Li8SrCaBi4 (space group P2/m) by PBEsol -> average distance from Sr to its 14 nearest neighbors 3.513 angstrom, average distance from Ca to its 14 nearest neighbors 3.488 angstrom